First-principles data

Crystal & Space group & Method & Calculated electronic band gap [eV] \\
\hline
Ba$_4$HfZrSn$_2$O$_{12}$ & I4/mmm, No. 139 & optB88-vdW & 1.96 \\